First-principles data

According to r²SCAN, PdPt3Ni4Ge2Si2 (I4mm) has a heat of formation of -0.52 eV atom⁻¹.